Computed values

We ran DFT (PBE) on TaNbV$_2$O$_{10}$ (Amm2) (ε$_{biax}$ = +2% in the (001) plane) (remark: doubtful) and found that its direction-averaged hole mass m$_h$ (harmonic mean) is 2.203 m_e.

When AgCr$_2$ReO$_8$ (I$\bar{4}$) is calculated with DFT (r2SCAN), the net magnetization is 0.33 Bohr magnetons per atom.

We ran DFT (PBEsol) on Cr$_4$ZrMo$_3$N$_8$ (Cm) and found that its D(E) averaged from about 0.4 eV below to about 0.4 eV above E$_F$ is 0.548 states/eV per atom.

We ran DFT (PBEsol) on a two-dimensional structure of Sb$_2$Se$_3$ (ε$_{xx}$ = +4%, other strain components zero, x ∥ shortest lattice vector) and found that its average nearest-neighbor distance ⟨d$_{NN}$⟩ is 2.699 Å, its vertical distance between the top and bottom atoms is 5.864 Å, its min. Sb–1NN distance is 2.607 Å and its longest center-to-vertex distance in the Sb coordination polyhedron is 3.024 Å.